At the PBEsol on r2SCAN+rVV10 geometries level, anatase TiO2 with 2 In for Ti and 2 F for O in 8 formula units (lowest arrangement found, stress-free, space group P-421m, the ideal anatase cell's axes a ≤ b) (remark: not checked against measurements) shows an average BEC of O along a of -2.85 e, a mean Born effective charge Z*bb of O of -2.85 e, an average dynamical effective charge of oxygen in the c direction of -2.84 e, an average BEC of F along a of -2.14 e, a mean Born effective charge Z*bb of F of -2.14 e and an average dynamical effective charge of fluorine in the c direction of -1.01 e.
According to PBEsol on r2SCAN+rVV10 geometries, Be-doped rock-salt MgO (1 Be replacing Mg in 16 formula units) ((111) film at -2% biaxial strain, space group Cm, pseudocubic axes a ≤ b ≤ c) (remark: not checked against measurements) has an average BEC of O along a of -1.96 e, a mean Born effective charge Z*bb of O of -1.96 e and an average dynamical effective charge of oxygen in the c direction of -1.96 e.
According to PBEsol on r2SCAN+rVV10 geometries, anatase TiO2 with 2 La for Ti and 1 O vacancy in 12 formula units (lowest arrangement found, stress-free, space group P1, the ideal anatase cell's axes a ≤ b) (remark: not checked against measurements; the anatase cell is partly reconstructed) has an average BEC of O along a of -2.73 e, a mean Born effective charge Z*bb of O of -2.80 e and an average dynamical effective charge of oxygen in the c direction of -2.56 e.
According to PBEsol on r2SCAN+rVV10 geometries, perovskite-type BaTiO3 ((001) film at +3% biaxial strain, space group Amm2, pseudocubic axes a ≤ b) (remark: not checked against measurements) has an average BEC of O along a of -2.69 e, a mean Born effective charge Z*bb of O of -2.69 e and an average dynamical effective charge of oxygen in the c direction of -3.14 e.
At the PBEsol on r2SCAN+rVV10 geometries level, Be-doped rock-salt MgO (1 Be replacing Mg in 16 formula units) ((001) film clamped to the lattice of VN, space group Cm, pseudocubic axes a ≤ b) (remark: not checked against measurements) shows an average BEC of O along a of -1.95 e, a mean Born effective charge Z*bb of O of -1.95 e and an average dynamical effective charge of oxygen in the c direction of -1.97 e.
According to PBEsol on r2SCAN+rVV10 geometries, a (001)-oriented SrTiO3/LaAlO3 perovskite superlattice (1 and 1 cation planes in turn, stress-free, space group P4bm, pseudocubic axes a ≤ b) (remark: not checked against measurements) has an average BEC of O along a of -2.78 e, a mean Born effective charge Z*bb of O of -2.78 e and an average dynamical effective charge of oxygen in the c direction of -2.69 e.
At the PBEsol on r2SCAN+rVV10 geometries level, perovskite-type SrTiO3 (stress-free, space group Cc, pseudocubic axes a ≤ b ≤ c) (remark: not checked against measurements; its symmetry isn't settled) shows an average BEC of O along a of -3.23 e, a mean Born effective charge Z*bb of O of -3.24 e and an average dynamical effective charge of oxygen in the c direction of -3.24 e.
At the PBEsol on r2SCAN+rVV10 geometries level, Zr-substituted rutile TiO2 (1 Zr_Ti per 8-f.u. cell) ((101) film clamped to the lattice of IrO2, space group P-1, the ideal rutile cell's axes) (remark: not checked against measurements; for one orientation of the dopants) shows an average BEC of O along a of -3.17 e, a mean Born effective charge Z*bb of O of -3.00 e and an average dynamical effective charge of oxygen in the c direction of -3.67 e.
At the PBEsol on r2SCAN+rVV10 geometries level, a rutile TiO2 supercell (12 formula units) containing 1 oxygen vacancy and 2 Dy substituting for Ti (lowest arrangement found, stress-free, space group P1, the ideal rutile cell's axes a ≤ b) (remark: not checked against measurements; the rutile cell is partly reconstructed; the rutile cell can't hold a distortion that may lower it) shows an average BEC of O along a of -2.69 e, a mean Born effective charge Z*bb of O of -2.71 e and an average dynamical effective charge of oxygen in the c direction of -3.12 e.
At the PBEsol on r2SCAN+rVV10 geometries level, a rutile TiO2 supercell (8 formula units) containing 1 oxygen vacancy and 2 Er substituting for Ti (lowest arrangement found, stress-free, space group Imm2, the ideal rutile cell's axes a ≤ b) (remark: not checked against measurements) shows an average BEC of O along a of -2.62 e, a mean Born effective charge Z*bb of O of -2.62 e and an average dynamical effective charge of oxygen in the c direction of -3.01 e.
At the PBEsol on r2SCAN+rVV10 geometries level, Sr-substituted SrTiO3 perovskite (1 Sr replacing Ti, 1 O vacancy, 8-f.u. cell) (lowest arrangement found, stress-free, space group P1, pseudocubic axes a ≤ b ≤ c) (remark: not checked against measurements) shows an average BEC of O along a of -2.81 e, a mean Born effective charge Z*bb of O of -2.82 e and an average dynamical effective charge of oxygen in the c direction of -2.74 e.
According to PBEsol on r2SCAN+rVV10 geometries, a (111) superlattice of rock-salt SrO and BaO (1 and 1 cation planes in turn, stress-free, space group R-3m, pseudocubic axes a ≤ b ≤ c) (remark: not checked against measurements) has an average BEC of O along a of -2.62 e, a mean Born effective charge Z*bb of O of -2.62 e and an average dynamical effective charge of oxygen in the c direction of -2.62 e.